Simulation summary

Calculations on tetragonal (P4mm) PbTiO3(001) sandwiched between short-circuited Al(001) electrodes (16 cation planes thick, ending in TiO2 below and PbO above, fcc Al strained to fit the film, abrupt single-domain model, polarized away from the top interface, at the interface that the polarization points away from) with r2SCAN+rVV10 (remark: not checked against measurements; an electrode reconstructed) yield a density of atomic contacts across the interface between film-side O and electrode-side Al of 6.6 per nm², a minimum distance between O in the film and Al in the electrode of 1.75 angstrom, a mean contact distance between the film's oxygen and the electrode's aluminum atoms of 1.75 angstrom, a density of atomic contacts across the interface between film-side Pb and electrode-side Al of 6.6 per nm², a minimum distance between Pb in the film and Al in the electrode of 3.14 angstrom and a mean contact distance between the film's lead and the electrode's aluminum atoms of 3.14 angstrom.